First-principles data

compound  symmetry  case  theory  remark  result
α-cristobalite SiO2(101) at a coverage of 4.9 NH2 nm⁻²  -  band of the rock of CH3 bonded to C (the 2nd highest in wavenumber of 4 such; 3 modes per cell) at the reacting site after the step N-H* + Hf(NEtMe)4 → N-Hf(NEtMe)3* + HNEtMe, 1.6 nm² surface cell  r2SCAN+rVV10  such values missed their lab check in r2SCAN+rVV10; one of several forms of this termination; the product may have lower forms  harmonic band position averaged over modes with intensities as weights 1072 1/cm
monoclinic HfO2  P21/c  Si on Hf's site, charge -1, C1 symmetry, local vibrational mode: the highest of 2, mainly a stretch of O-Si  HSE06 at r2SCAN's lattice  its lab check passed, but had no case like this  harmonic vibrational wavenumber 876 1/cm
(2×1) Si(001) with H termination everywhere else  -  band of the bend of SiH bonded to Ge and two Si (2 modes per cell) at the reacting site after the step Cl* + H* → HCl(g) (with one atom from each of two neighbouring top atoms that aren't dimerised (SiH-Cl and GeH-H); each site atom also has an outer H), 2.4 nm² surface cell  r2SCAN+rVV10  the product may have lower forms  harmonic band position averaged over modes with intensities as weights 620 1/cm; harmonic frequency with H replaced by D 460 1/cm
beta-N4Si3  -  C incorporated on the Si sublattice, charge -2, C1 symmetry, local vibrational mode: the 2nd highest of 2 found about its light atoms, in a phonon gap  r2SCAN  its lab check passed, but had no case like this; the defect has a further local mode, which wasn't calculated; may lie within the host's longitudinal optical band  harmonic vibrational wavenumber 766 1/cm; harmonic vibrational wavenumber after ¹²C → ¹³C isotopic substitution of the defect's C 759 1/cm